Relaxed structures from a DFT study of a Si vacancy near the interface of nitrided SiO2 on the polar faces of 4H-SiC

They can include metastable forms and reference structures, such as a clean host or a free molecule. Learned potentials proposed many of the starting structures, and made any amorphous part.

A periodic cell (C83H3N13O62Si121, charge -1, net moment 3 μB), relaxed in r2SCAN:
282
Lattice="11.0972 0 0 -0.4268 11.089 0 -0.4669 -0.38 26.8402" pbc="T T T"
C 7.987 0.705 0.542
C 2.027 2.063 0.716
C 3.286 7.29 0.693
C 0.208 7.952 0.684
C 10.13 2.943 0.796
C 6.34 6.519 0.755
N 5.006 1.382 0.922
C 1.216 5.062 0.863
N 8.375 8.79 0.885
N 5.406 9.57 0.865
N 2.451 10.254 0.942
N 10.545 10.975 0.897
N 7.095 3.612 0.97
N 4.194 4.288 0.972
N 9.251 5.828 1.004
Si 9.729 1.139 1.309
Si 5.027 7.857 1.28
Si 1.995 8.555 1.331
Si 10.047 9.293 1.296
Si 7.105 10.012 1.254
Si 1.578 0.328 1.363
Si 6.683 1.906 1.35
Si 3.759 2.592 1.363
Si 0.764 3.336 1.426
Si 8.777 4.14 1.431
Si 5.843 4.781 1.437
Si 2.945 5.519 1.428
Si 8.049 7.08 1.403
Si 4.14 10.762 1.362
Si -0.157 6.254 1.465
C 1.58 0.383 3.249
C 9.685 1.139 3.212
C 6.712 1.861 3.24
C 4.995 7.777 3.196
C 1.994 8.501 3.227
C 10.127 9.243 3.208
C 7.13 10.034 3.183
C 4.144 10.738 3.247
C 3.715 2.596 3.257
C 0.747 3.339 3.291
C 8.832 4.093 3.296
C 5.857 4.833 3.301
C 2.884 5.568 3.293
C -0.118 6.292 3.314
C 7.981 7.061 3.276
Si 8.839 10.492 3.846
Si 6.278 0.145 3.879
Si 3.289 0.874 3.893
Si 0.302 1.609 3.886
Si 8.409 2.358 3.89
Si 5.429 3.094 3.9
Si 2.455 3.833 3.914
Si 10.548 4.566 3.922
Si 7.558 5.333 3.922
Si 4.585 6.068 3.906
Si 1.593 6.791 3.908
Si 9.692 7.543 3.905
Si 6.701 8.302 3.86
Si 3.712 9.011 3.864
Si 0.724 9.743 3.874
C 6.278 0.144 5.778
C 3.294 0.879 5.784
C 0.303 1.613 5.774
C 8.414 2.357 5.781
C 5.436 3.099 5.786
C 2.451 3.839 5.793
C 10.55 4.575 5.798
C 7.56 5.33 5.8
C 4.584 6.069 5.791
C 1.591 6.796 5.795
C 9.691 7.542 5.788
C 6.699 8.288 5.766
C 3.715 9.009 5.77
C 0.73 9.741 5.769
C 8.838 10.486 5.75
Si 1.585 0.376 6.399
Si 9.692 1.116 6.394
Si 6.71 1.866 6.419
Si 3.732 2.606 6.412
Si 0.737 3.342 6.407
Si 8.836 4.09 6.409
Si 5.855 4.83 6.425
Si 2.879 5.568 6.416
Si -0.125 6.31 6.411
Si 7.982 7.055 6.418
Si 5 7.79 6.418
Si 2.012 8.518 6.422
Si 10.12 9.264 6.41
Si 7.131 10.005 6.406
Si 4.144 10.735 6.414
C 1.589 0.374 8.274
C 9.692 1.113 8.269
C 6.71 1.87 8.306
C 3.74 2.611 8.284
C 0.738 3.348 8.282
C 8.831 4.097 8.279
C 5.853 4.83 8.31
C 2.883 5.568 8.289
C -0.129 6.316 8.283
C 7.985 7.05 8.306
C 5.001 7.786 8.306
C 2.012 8.518 8.315
C 10.122 9.268 8.299
C 7.129 10.004 8.296
C 4.144 10.734 8.308
Si -0.114 -0.096 8.933
Si 7.991 0.637 8.939
Si 5 1.373 8.945
Si 2.039 2.093 8.882
Si 10.098 2.846 8.871
Si 7.135 3.601 8.943
Si 1.169 5.106 8.894
Si 9.273 5.814 8.939
Si 8.412 8.779 8.936
Si 4.149 4.335 8.954
Si 6.278 6.555 8.953
Si 3.297 7.284 8.956
Si 0.297 8.029 8.951
Si 5.424 9.503 8.954
Si 2.434 10.242 8.958
C 2.049 2.091 10.731
C 10.091 2.846 10.718
C -0.108 -0.085 10.829
C 7.993 0.643 10.834
C 4.995 1.372 10.838
C 7.143 3.606 10.835
C 1.172 5.123 10.752
C 9.279 5.811 10.839
C 6.284 6.555 10.847
C 8.41 8.785 10.818
C 4.154 4.337 10.859
C 3.296 7.274 10.851
C 0.283 8.027 10.851
C 5.418 9.494 10.853
C 2.425 10.238 10.864
Si 0.738 3.35 11.156
Si 9.716 1.152 11.447
Si 1.59 0.411 11.493
Si 6.703 1.88 11.451
Si 3.707 2.609 11.47
Si 8.872 4.075 11.451
Si 5.871 4.833 11.491
Si 2.852 5.552 11.506
Si -0.113 6.292 11.506
Si 8.001 7.06 11.456
Si 4.993 7.761 11.513
Si 1.986 8.501 11.487
Si 10.123 9.29 11.467
Si 7.127 10.008 11.469
Si 4.138 10.73 11.479
C 0.733 3.376 12.879
C 9.732 1.191 13.346
C 6.689 1.893 13.319
C 8.016 7.066 13.32
C 2.118 8.316 13.31
C 9.95 9.275 13.308
C 1.643 0.652 13.371
C 3.704 2.623 13.376
C 8.905 4.063 13.368
C 5.913 4.843 13.402
C 2.837 5.499 13.444
C 4.994 7.733 13.436
C 7.115 10.026 13.353
C 4.137 10.715 13.369
C -0.121 6.267 13.453
Si 0.351 1.879 13.907
Si 8.41 2.372 13.94
Si 2.221 3.743 13.897
Si -0.37 4.414 13.918
Si 7.67 5.346 13.942
Si 6.257 0.166 13.958
Si 3.339 0.887 14.025
Si 5.431 3.14 13.998
Si 9.714 7.6 14.007
Si 6.723 8.275 13.989
Si 3.688 8.989 13.978
Si 8.829 10.575 13.974
Si 4.559 5.975 14.07
Si 1.566 6.733 14.129
C 0.741 3.32 15.198
H 6.735 8.278 15.47
O 3.643 0.987 15.645
O 8.387 2.205 15.58
O 7.951 5.461 15.555
O 3.478 8.955 15.587
O 8.557 10.754 15.602
N 6.307 0.418 15.701
O 4.561 5.685 15.711
N 9.541 7.772 15.712
N 5.384 3.11 15.76
N 1.608 6.807 15.887
N 0.762 9.508 16.139
Si 7.928 0.763 16.208
Si 5.064 1.47 16.3
H 0.727 3.286 16.287
Si 2.089 8.503 16.339
Si 9.013 6.314 16.448
Si 5.005 4.494 16.743
O 10.364 5.396 16.69
Si -0.574 8.763 16.799
Si 0.608 6.23 17.195
O 6.108 5.152 17.745
O 7.917 0.874 17.79
O 3.897 3.915 17.827
O 8.236 6.723 17.779
O -0.056 7.573 17.838
O 2.671 8.278 17.847
O 4.927 1.519 17.92
O 9.644 9.579 17.927
Si 6.879 6.33 18.535
O 1.166 5.59 18.618
Si 3.978 2.571 18.742
O 5.972 7.665 18.699
O 0.28 0.571 18.809
O 2.511 1.93 18.93
Si 9.98 10.425 19.242
Si 7.623 0.392 19.291
Si 2.498 8.786 19.346
O 6.05 10.325 19.343
O 2.088 10.353 19.349
Si 1.73 0.665 19.523
O 9.017 -0.166 19.849
Si 5.548 8.82 19.751
O 7.42 5.797 19.96
Si 0.681 6.349 20.007
O 3.966 8.76 20.034
O 7.36 1.739 20.148
O 10.139 6.184 20.14
O 1.452 7.796 20.117
O 4.581 2.801 20.221
O -0.405 9.772 20.593
Si 8.797 5.508 20.761
O 8.905 3.878 20.887
O 1.44 0.817 21.134
O 6.253 8.427 21.151
Si 7.883 2.704 21.349
O 1.184 5.621 21.387
Si 5.096 2.609 21.733
Si 0.208 10.662 21.821
O 6.512 3.382 21.913
O 5.41 1.067 22.152
O 8.566 6.129 22.231
O 7.613 10.399 22.182
O 8.608 1.827 22.509
Si 6.609 9.189 22.51
O 10.538 0.084 22.768
O 3.956 3.112 22.751
O 1.247 9.899 22.812
Si 8.976 0.327 23
Si 1.281 5.774 22.982
O 5.307 9.802 23.242
O 2.34 6.91 23.437
Si 5.274 0.228 23.527
Si 7.721 6.597 23.5
O 7.317 8.148 23.481
O 1.811 4.372 23.57
O 6.39 5.688 23.671
O -0.106 6.133 23.727
O 3.717 0.211 23.887
Si 3.169 3.658 24.038
Si 2.027 10.348 24.162
O 8.639 0.015 24.576
O 4.58 7.31 24.689
O 6.145 0.859 24.766
O 4.191 4.672 24.781
Si 5.287 5.854 24.827
O 8.627 6.52 24.819
Si 2.981 7.513 24.782
O 2.559 9.046 24.936
O 1.502 0.123 25.136
O 2.644 2.527 25.071
Si 10.124 6.05 25.089
O -0.058 2.152 25.209
O 8.266 2.372 25.349
Si 7.604 0.864 25.505
O 9.99 4.466 25.458
Si 1.42 1.647 25.682
Si 9.733 2.91 25.818
O 2.525 6.691 26.117
O -0.29 7.147 26.113
O 6.122 5.861 26.205
H 0.795 4.688 26.613

A periodic cell (C83H3N13O62Si121, charge -1, net moment 1 μB), relaxed in r2SCAN:
282
Lattice="11.0972 0 0 -0.4268 11.089 0 -0.4669 -0.38 26.8402" pbc="T T T"
C 7.995 0.703 0.551
C 2.041 2.062 0.71
C 3.299 7.29 0.697
C 0.219 7.95 0.688
C 10.14 2.941 0.8
C 6.35 6.516 0.758
N 5.019 1.379 0.927
C 1.227 5.061 0.864
N 8.387 8.787 0.89
N 5.42 9.566 0.87
N 2.465 10.251 0.941
N 10.556 10.973 0.899
N 7.108 3.609 0.975
N 4.208 4.287 0.972
N 9.262 5.825 1.008
Si 9.741 1.136 1.315
Si 5.041 7.854 1.289
Si 2.008 8.553 1.336
Si 10.058 9.29 1.304
Si 7.117 10.007 1.266
Si 1.591 0.327 1.364
Si 6.694 1.904 1.363
Si 3.772 2.591 1.367
Si 0.777 3.334 1.428
Si 8.789 4.137 1.44
Si 5.856 4.778 1.445
Si 2.958 5.516 1.431
Si 8.061 7.077 1.411
Si 4.154 10.759 1.369
Si -0.146 6.252 1.471
C 1.594 0.381 3.249
C 9.699 1.135 3.216
C 6.727 1.857 3.248
C 5.01 7.774 3.203
C 2.008 8.498 3.23
C 10.14 9.241 3.214
C 7.146 10.03 3.191
C 3.729 2.594 3.26
C 0.761 3.336 3.292
C 8.846 4.089 3.303
C 5.872 4.83 3.307
C 2.899 5.565 3.294
C -0.105 6.29 3.318
C 7.995 7.059 3.283
C 4.16 10.735 3.252
Si 6.295 0.141 3.889
Si 3.304 0.871 3.896
Si 0.316 1.606 3.891
Si 8.425 2.354 3.901
Si 5.445 3.091 3.907
Si 2.47 3.831 3.919
Si 10.562 4.564 3.928
Si 7.574 5.33 3.934
Si 4.599 6.064 3.915
Si 1.606 6.786 3.912
Si 9.706 7.541 3.916
Si 6.716 8.299 3.873
Si 3.727 9.007 3.87
Si 0.738 9.741 3.879
Si 8.854 10.489 3.858
C 6.3 0.138 5.785
C 3.311 0.875 5.784
C 0.32 1.609 5.777
C 8.434 2.351 5.792
C 5.457 3.095 5.79
C 2.466 3.836 5.797
C 10.565 4.572 5.801
C 7.579 5.327 5.811
C 4.598 6.065 5.8
C 1.604 6.789 5.795
C 9.707 7.54 5.8
C 6.714 8.285 5.78
C 3.73 9.005 5.772
C 0.746 9.738 5.77
C 8.857 10.483 5.762
Si 1.602 0.372 6.403
Si 9.715 1.111 6.413
Si 6.73 1.859 6.431
Si 3.752 2.602 6.412
Si 0.751 3.338 6.412
Si 8.854 4.084 6.422
Si 5.873 4.826 6.431
Si 2.891 5.565 6.426
Si -0.109 6.303 6.421
Si 7.999 7.054 6.435
Si 5.011 7.787 6.43
Si 2.024 8.511 6.42
Si 10.139 9.263 6.425
Si 7.152 10.001 6.425
Si 4.164 10.732 6.417
C 1.613 0.37 8.273
C 9.722 1.105 8.291
C 6.734 1.861 8.318
C 3.764 2.61 8.277
C 0.751 3.341 8.279
C 8.851 4.086 8.292
C 5.872 4.826 8.313
C 2.893 5.567 8.303
C -0.114 6.306 8.295
C 8.003 7.053 8.326
C 5.009 7.784 8.319
C 2.021 8.508 8.303
C 10.146 9.268 8.314
C 7.157 9.998 8.319
C 4.168 10.73 8.302
Si 5.018 1.368 8.947
Si 2.059 2.095 8.872
Si 10.123 2.836 8.894
Si 1.179 5.086 8.911
Si 9.285 5.804 8.947
Si 2.458 10.228 8.94
Si -0.075 -0.1 8.97
Si 8.023 0.633 8.966
Si 7.153 3.593 8.951
Si 4.166 4.332 8.951
Si 6.29 6.553 8.957
Si 3.298 7.29 8.969
Si 0.313 8.024 8.953
Si 8.447 8.781 8.971
Si 5.445 9.503 8.964
C 2.082 2.106 10.7
C 10.12 2.832 10.747
C 5.008 1.368 10.839
C 7.157 3.596 10.843
C 4.17 4.345 10.848
C 1.176 5.091 10.777
C 9.281 5.796 10.844
C 6.287 6.554 10.847
C 0.296 8.009 10.85
C 2.466 10.198 10.81
C -0.035 -0.091 10.88
C 8.038 0.638 10.864
C 3.281 7.287 10.882
C 8.463 8.788 10.875
C 5.447 9.494 10.862
Si 0.767 3.308 11.213
Si 1.736 0.424 11.533
Si 9.787 1.136 11.506
Si 6.721 1.865 11.458
Si 3.712 2.616 11.459
Si 8.887 4.054 11.463
Si 5.878 4.825 11.486
Si 2.861 5.55 11.491
Si -0.112 6.273 11.492
Si 8.003 7.049 11.451
Si 4.992 7.766 11.504
Si 1.969 8.514 11.507
Si 10.191 9.29 11.524
Si 7.156 10.005 11.486
Si 4.139 10.721 11.471
C 0.771 3.284 12.947
C 6.694 1.868 13.322
C 7.975 7.041 13.31
C 9.826 1.152 13.412
C 3.659 2.636 13.351
C 8.912 4.033 13.385
C 5.892 4.82 13.4
C 2.84 5.536 13.412
C -0.145 6.233 13.428
C 4.931 7.746 13.417
C 1.811 8.502 13.434
C 7.144 10.005 13.37
C 4.044 10.728 13.352
C 10.275 9.256 13.466
Si 6.2 0.149 13.947
Si 3.005 0.935 13.905
Si 2.239 3.8 13.905
Si -0.351 4.383 13.919
Si 7.648 5.306 13.934
Si 9.665 7.542 13.946
Si 3.607 9.019 13.929
Si 8.445 2.326 13.951
Si 5.395 3.101 13.984
Si 6.681 8.269 13.981
Si 8.888 10.545 14.01
Si 4.551 5.978 14.055
Si 1.542 6.698 14.075
C 0.606 9.252 14.113
Si 0.568 1.872 14.188
C 0.783 3.555 15.266
H 6.683 8.237 15.462
O 3.529 0.95 15.551
O 8.349 2.175 15.592
O 7.897 5.434 15.558
O 3.485 8.904 15.558
N 0.677 9.287 15.584
O 8.511 10.723 15.629
N 6.23 0.393 15.69
N 5.311 3.077 15.748
O 4.546 5.68 15.701
N 9.443 7.749 15.656
N 1.622 6.746 15.863
Si 7.852 0.74 16.194
Si 4.928 1.423 16.238
Si 2.099 8.409 16.223
H 0.804 3.613 16.354
Si 8.924 6.316 16.444
Si 10.452 8.754 16.618
Si 4.98 4.473 16.722
O 10.284 5.445 16.753
Si 0.569 6.239 17.16
O 6.092 5.141 17.724
O -0.002 7.685 17.677
O 7.837 0.861 17.778
O 3.885 3.931 17.841
O 8.155 6.798 17.758
O 2.447 8.564 17.773
O 9.885 9.758 17.757
O 4.771 1.468 17.868
Si 6.823 6.33 18.528
O 1.132 5.668 18.6
Si 3.946 2.574 18.736
O 5.884 7.641 18.719
O 0.194 0.729 18.905
O 2.443 2.054 19.028
Si 9.993 10.473 19.195
Si 7.575 0.328 19.262
Si 2.377 8.91 19.328
O 5.946 10.324 19.325
O 2.006 10.483 19.419
Si 1.651 0.802 19.619
Si 5.451 8.823 19.738
O 8.505 10.692 19.712
O 7.404 5.795 19.938
O 3.857 8.774 19.948
Si 0.646 6.392 20.003
O 10.107 6.207 20.101
O 1.359 7.869 20.06
O 7.431 1.664 20.16
O 4.634 2.748 20.19
O -0.408 9.828 20.558
Si 8.78 5.495 20.734
O 8.913 3.865 20.838
O 1.358 0.897 21.227
O 6.115 8.454 21.161
Si 7.918 2.676 21.331
O 1.171 5.688 21.375
Si 5.123 2.587 21.716
Si 0.177 10.67 21.839
O 6.543 3.357 21.881
O 7.563 10.416 22.14
O 5.436 1.052 22.162
O 8.568 6.09 22.215
O 8.653 1.821 22.503
Si 6.571 9.199 22.501
O 3.982 3.109 22.725
O 10.489 -0.011 22.805
O 1.248 9.902 22.791
Si 8.937 0.304 23.003
Si 1.287 5.788 22.978
O 5.316 9.81 23.311
O 2.344 6.92 23.438
O 7.337 8.142 23.408
O 1.833 4.372 23.505
Si 7.729 6.591 23.479
Si 5.272 0.241 23.554
O 6.397 5.688 23.666
O -0.098 6.123 23.732
O 3.706 0.225 23.865
Si 3.181 3.657 24.007
Si 2.025 10.354 24.148
O 8.572 -0.013 24.565
O 4.59 7.311 24.676
O 6.118 0.895 24.796
O 4.192 4.675 24.756
Si 5.293 5.853 24.824
O 8.636 6.538 24.797
Si 2.993 7.521 24.783
O 2.57 9.056 24.919
O 2.641 2.535 25.043
O 1.499 0.129 25.12
Si 10.125 6.05 25.093
O -0.051 2.159 25.206
O 8.277 2.356 25.347
Si 7.587 0.865 25.522
O 9.978 4.467 25.456
Si 1.427 1.652 25.676
Si 9.737 2.908 25.823
O 2.539 6.703 26.117
O -0.287 7.145 26.115
O 6.122 5.857 26.204
H 0.805 4.689 26.614

A periodic cell (C83H3N13O62Si121, charge +1, net moment 1 μB), relaxed in r2SCAN:
282
Lattice="11.0972 0 0 -0.4268 11.089 0 -0.4669 -0.38 26.8402" pbc="T T T"
C 7.992 0.701 0.547
C 2.032 2.061 0.713
C 3.294 7.293 0.704
C 0.215 7.948 0.697
C 10.134 2.942 0.8
C 6.348 6.513 0.764
N 5.013 1.375 0.931
C 1.222 5.058 0.866
N 8.385 8.784 0.896
N 5.416 9.563 0.874
N 2.459 10.247 0.947
N 10.551 10.969 0.903
N 7.104 3.605 0.982
N 4.203 4.282 0.977
N 9.259 5.822 1.016
Si 9.736 1.134 1.308
Si 5.037 7.851 1.287
Si 2.002 8.55 1.342
Si 10.055 9.287 1.303
Si 7.114 10.005 1.257
Si 1.585 0.323 1.359
Si 6.689 1.899 1.357
Si 3.765 2.586 1.362
Si 0.77 3.332 1.427
Si 8.785 4.134 1.44
Si 5.851 4.774 1.442
Si 2.953 5.514 1.425
Si 8.058 7.074 1.409
Si 4.149 10.755 1.365
Si -0.149 6.248 1.472
C 9.695 1.128 3.219
C 5.007 7.767 3.206
C 2.004 8.493 3.24
C 10.138 9.234 3.22
C 7.143 10.023 3.192
C 1.589 0.374 3.254
C 6.722 1.851 3.25
C 3.723 2.586 3.262
C 0.755 3.33 3.298
C 8.844 4.083 3.31
C 5.868 4.821 3.31
C 2.893 5.559 3.298
C -0.107 6.282 3.326
C 7.993 7.051 3.288
C 4.155 10.728 3.255
Si 6.291 0.133 3.88
Si 3.299 0.863 3.891
Si 0.311 1.6 3.886
Si 8.42 2.347 3.893
Si 5.437 3.082 3.901
Si 2.464 3.822 3.912
Si 10.56 4.557 3.93
Si 7.569 5.323 3.927
Si 4.595 6.056 3.906
Si 1.604 6.781 3.911
Si 9.704 7.533 3.912
Si 6.714 8.292 3.862
Si 3.723 9 3.865
Si 0.734 9.734 3.877
Si 8.852 10.48 3.851
C 6.295 0.126 5.787
C 3.305 0.862 5.79
C 0.315 1.599 5.784
C 8.429 2.342 5.791
C 5.445 3.081 5.794
C 2.461 3.822 5.8
C 10.566 4.563 5.818
C 7.573 5.316 5.813
C 4.595 6.051 5.798
C 1.605 6.781 5.807
C 9.708 7.527 5.805
C 6.714 8.272 5.775
C 3.729 8.993 5.777
C 0.744 9.727 5.781
C 8.857 10.468 5.766
Si 1.596 0.361 6.396
Si 9.706 1.1 6.396
Si 6.724 1.849 6.413
Si 3.739 2.588 6.41
Si 0.752 3.324 6.412
Si 8.85 4.076 6.41
Si 5.866 4.811 6.419
Si 2.891 5.548 6.412
Si -0.107 6.299 6.423
Si 7.999 7.042 6.42
Si 5.014 7.772 6.411
Si 2.026 8.503 6.42
Si 10.14 9.245 6.421
Si 7.149 9.986 6.407
Si 4.159 10.719 6.406
C 1.599 0.351 8.282
C 9.707 1.092 8.283
C 6.726 1.851 8.308
C 3.742 2.587 8.298
C 0.753 3.32 8.305
C 8.848 4.08 8.29
C 5.863 4.803 8.314
C 2.893 5.541 8.298
C -0.103 6.306 8.318
C 8.009 7.036 8.322
C 5.019 7.761 8.306
C 2.036 8.499 8.326
C 10.152 9.242 8.332
C 7.154 9.978 8.31
C 4.162 10.716 8.309
Si -0.099 -0.117 8.938
Si 8.002 0.615 8.934
Si 5.016 1.358 8.928
Si 2.046 2.056 8.899
Si 10.108 2.825 8.872
Si 7.15 3.579 8.934
Si 4.159 4.307 8.948
Si 1.183 5.075 8.899
Si 9.293 5.796 8.939
Si 6.3 6.527 8.932
Si 3.315 7.257 8.937
Si 5.444 9.48 8.935
Si 2.45 10.227 8.941
Si 0.343 8.019 8.988
Si 8.444 8.761 8.955
C 10.094 2.821 10.728
C -0.103 -0.108 10.849
C 7.996 0.618 10.838
C 5.011 1.366 10.824
C 2.044 2.03 10.779
C 7.156 3.582 10.838
C 1.181 5.076 10.776
C 6.319 6.511 10.826
C 3.33 7.226 10.835
C 5.434 9.464 10.84
C 4.155 4.296 10.874
C 9.308 5.796 10.851
C 8.46 8.769 10.867
C 2.452 10.236 10.85
C 0.372 8.023 10.964
Si 0.737 3.301 11.17
Si 9.709 1.13 11.442
Si 6.709 1.86 11.444
Si 8.878 4.056 11.438
Si 8.019 7.035 11.438
Si 5.035 7.706 11.448
Si 4.165 10.739 11.428
Si 1.579 0.339 11.529
Si 3.703 2.561 11.471
Si 5.877 4.797 11.477
Si 2.861 5.517 11.472
Si -0.083 6.267 11.498
Si 2.15 8.508 11.543
Si 10.173 9.286 11.526
Si 7.136 9.983 11.458
C 0.717 3.27 12.903
C 9.69 1.164 13.348
C 6.659 1.858 13.318
C 8.008 7.06 13.303
C 4.115 10.687 13.311
C 3.641 2.517 13.397
C 8.883 4.039 13.37
C 5.891 4.797 13.397
C 2.84 5.463 13.44
C 4.97 7.676 13.362
C 7.094 9.991 13.351
C -0.135 6.244 13.459
C 10.2 9.39 13.467
C 1.462 0.221 13.627
Si 3.592 8.917 13.595
Si 0.311 1.78 13.941
Si 8.369 2.344 13.935
Si 2.195 3.632 13.916
Si -0.412 4.31 13.922
Si 7.646 5.325 13.928
Si 6.223 0.129 13.957
Si 5.394 3.084 14.008
Si 9.679 7.619 13.976
Si 6.676 8.25 13.966
Si 8.774 10.558 13.964
Si 3.262 0.756 14.058
Si 4.571 5.947 14.063
C 0.349 9.979 14.182
Si 1.479 6.317 14.264
O 3.091 8.819 15.126
C 0.703 3.283 15.236
H 6.648 8.227 15.446
O 8.357 2.186 15.574
O 7.884 5.443 15.55
N 0.509 9.513 15.585
O 8.531 10.736 15.602
N 6.269 0.391 15.704
O 3.616 0.885 15.665
O 4.547 5.68 15.703
N 9.386 7.794 15.664
N 5.33 3.082 15.767
N 1.539 6.775 15.891
Si 1.887 8.52 16.131
Si 7.889 0.752 16.212
Si 5.019 1.439 16.322
H 0.687 3.277 16.325
Si 8.887 6.343 16.438
Si 10.31 8.882 16.622
Si 5 4.492 16.749
O 10.27 5.497 16.734
Si 0.496 6.322 17.215
O 0.034 7.842 17.599
O 2.495 8.713 17.597
O 6.111 5.171 17.728
O 7.887 0.888 17.784
O 3.893 3.952 17.84
O 8.171 6.809 17.771
O 9.67 9.752 17.821
O 4.848 1.52 17.932
O 1.074 5.731 18.608
Si 6.834 6.361 18.553
O 5.925 7.69 18.689
O 0.228 0.701 18.804
Si 3.958 2.615 18.775
O 2.45 2.077 18.979
Si 2.409 8.965 19.2
Si 9.967 10.52 19.218
Si 7.587 0.417 19.295
O 6.004 10.364 19.313
O 2.043 10.526 19.351
Si 1.659 0.819 19.569
Si 5.481 8.868 19.712
O 8.972 -0.197 19.817
O 3.881 8.807 19.813
O 1.393 7.925 19.936
O 7.406 5.839 19.959
Si 0.642 6.471 20.033
O 7.374 1.778 20.129
O 10.103 6.288 20.117
O 4.603 2.819 20.23
O -0.396 9.84 20.53
Si 8.785 5.549 20.764
O 8.918 3.92 20.85
O 1.342 0.917 21.166
O 6.082 8.485 21.152
Si 7.903 2.74 21.336
O 1.185 5.79 21.39
Si 5.122 2.639 21.751
Si 0.175 10.697 21.819
O 6.537 3.422 21.899
O 7.528 10.439 22.137
O 5.446 1.1 22.166
O 8.566 6.143 22.236
O 8.633 1.845 22.476
Si 6.536 9.224 22.503
O 10.473 0.018 22.76
O 3.981 3.141 22.759
O 1.248 9.943 22.774
Si 8.92 0.328 22.98
Si 1.289 5.837 23.003
O 5.272 9.837 23.294
O 7.3 8.173 23.414
O 1.826 4.406 23.494
Si 7.711 6.628 23.5
O 2.351 6.96 23.459
Si 5.257 0.276 23.551
O 6.386 5.715 23.677
O -0.106 6.156 23.74
O 3.688 0.281 23.849
Si 3.164 3.694 24.028
Si 2.022 10.391 24.138
O 8.573 0.014 24.547
O 4.596 7.345 24.719
O 6.109 0.903 24.8
O 4.168 4.716 24.78
Si 5.286 5.878 24.84
O 8.627 6.577 24.812
Si 3 7.564 24.802
O 2.581 9.102 24.913
O 1.487 0.151 25.113
O 2.619 2.574 25.061
Si 10.112 6.071 25.099
O -0.064 2.178 25.206
O 8.264 2.373 25.35
Si 7.583 0.877 25.513
O 9.96 4.486 25.456
Si 1.413 1.671 25.675
Si 9.724 2.925 25.82
O 2.519 6.743 26.126
O -0.29 7.15 26.129
O 6.127 5.854 26.214
H 0.793 4.686 26.615
